Simulation summary

compound; space group; system; theory; remark; ionization energy [eV]
(11-20)-oriented KHBr2 surface; No. 194; film thickness 10.2 Å; vdW-DF-cx; -; 6.36
InAl4P3Sb2; R3m; (11-20) surface, 8.2 Å film; WC; -; 4.98
(11-20)-oriented Pb2MgSSe2 surface; No. 156; film thickness 4.1 Å; sX-LDA; -; 5.68
thallium bismuth telluride (Tl5BiTe4); -; (110)-oriented film, approximately 9 Å thick, indexed in the ordered unit cell, with In on the outermost Tl sites; PBEsol; -; 4.48
(001)-oriented ScBN2 surface; No. 12; film thickness 14.6 Å; r2SCAN; -; 4.24
NaLaTiO4; P4/nmm; (100) surface, 9.4 Å film; mBEEF; -; 5.15
(010)-oriented KHO surface; No. 14; film thickness 9.8 Å; r2SCAN+rVV10; -; 4.30
(001)-oriented Ag4TeO5 surface; No. 87; film thickness 3.9 Å; r2SCAN+SOC; -; 6.02
potassium strontium bromide (KSrBr3); No. 63; (110)-oriented surface, film thickness 12.6 Å; HSE06; -; 7.20
(100)-oriented InBa2O3Cl surface; No. 129; film thickness 6.3 Å; PBEsol; -; 4.51
indium selenide (InSe3); No. 1; nanosheet, layer count 2; PBEsol+D3(BJ); doubtful; 4.83
Bi2Sb2S3Se3; -; neutral S-on-Bi antisite defect (3-fold site) in a sheet, 30-site supercell; PBEsol; doubtful: it relaxed to a cell whose proportions differ from the given one's by over 8%; 5.45
(11-20)-oriented Hg2Cd2STe3 surface; No. 160; film thickness 4.5 Å; PBEsol; -; 5.30
bismuth gallium oxide (Bi3GaO6); No. 14; (001)-oriented surface, film thickness 4.1 Å; PBEsol; doubtful: the cell's symmetry or starting geometry may have kept it from a lower structure; 4.75
(10-10)-oriented potassium bismuth disulfide surface; No. 164; film thickness 10.5 Å; TPSS; -; 4.97
(110)-oriented AlInAsSb surface; No. 31; film thickness 11.2 Å; PBEsol; -; 4.95